Computed values

formula & space group & case & functional & result \\
\hline
C2H9FeNO7P2 & P-1 & - & r2SCAN+U+rVV10 & incompressibility 39 GPa \\
Zr$_3$Cu$_4$ & I4/mmm, No. 139 & - & r2SCAN & resistivity–mean free path product along the worst axis 36.8 ×10⁻¹⁶ Ω m²; degree of spin polarization of the current -17 % \\
Ba$_2$Ir$_3$PtSn$_4$ & P-4m2, No. 115 & recoil-free γ-ray resonance absorption by iridium-193 & r2SCAN & average Mössbauer isomer shift (IS) referenced to iridium metal 0.04 mm/s \\
NaC$_6$O$_2$Br$_4$ & P2$_1$/c, No. 14 & - & r2SCAN+rVV10 & mean Bader charge on sodium atoms 0.90 e; mean Bader charge on carbon atoms 0.28 e; mean Bader charge on oxygen atoms -1.24 e; mean Bader charge on bromine atoms -0.02 e \\